First-principles data

LAK ΔSCF on r²SCAN geometries predicts that an O atom (neighbours Ga at 1.84 Å (which has 5 O), In at 2.09 Å (5 O), In at 2.13 Å (6 O); 2.51 Å from the defect) at interstitial H (charge -1; as H on metal; nearest metals Ga at 1.8 Å, In at 2.0 Å, Ga at 2.9 Å, In at 2.9 Å and In at 3.0 Å) in amorphous form of InGaZnO₄ (remark: not checked against measurements; a learned potential made the glass; usually not the lowest form at this charge; without the cell's charged background, about 0.2 eV higher per unit of positive charge) has a core-level O 1s binding-energy shift (relative to its element's mean in the defect-free film) of -0.53 eV.